DFT results

crystal & case & functional & remark & C_Q (e²qQ/h) of ¹⁷O [MHz] & asymmetry parameter of the nuclear quadrupole interaction \\
\hline
amorphous Ga-Zn oxide (Ga:Zn = 2:1) & O atom (bonded to 3 Ga and 1 Zn; to 2 Ga and 1 Zn without the defect; 3.06 Å from the defect) at an O vacancy with one H 3.0 Å away (charge -1; as H on metal; the missing O was bonded to 2 Ga and 2 Zn; the metals nearest to the vacant site are Ga at 1.1 Å, Ga at 1.7 Å, Zn at 2.5 Å, Ga at 3.2 Å and Zn at 3.4 Å) & DFT (r2SCAN) & such values missed their lab check; a learned potential made the glass; metals trap two of the electrons; includes a lasting rearrangement of the glass & -2.50 & 0.64 \\